DFT results

At the r2SCAN-D4//ωB97X-D3(BJ) level, the gas-phase ion-pair formation e⁻ + GeMe(OMe) → GeMe⁺ + OCH3⁻ + e⁻ (remark: not checked against measurements) shows a thermochemical threshold at 0 K of 9.44 eV.
At the optB88-vdW//rev-vdW-DF2 level, the reaction Cu(dmap)* → Cu(CH3N(CH3)CH2C(CH3)O)* + H* on Cu(111) (dmap: 1-dimethylamino-2-propoxide) (remark: the same calculation in rev-vdW-DF2 missed its lab check; the barrier may be too low, as DFT didn't follow the whole path) shows an activation barrier relative to the adsorbed reactant of 1.29 eV.